DFT results

Ba4Pb2Ti4SnNb4O24 (P-42m) by Meep, on r²SCAN => wire-grid transmittance at 248 nm 41 %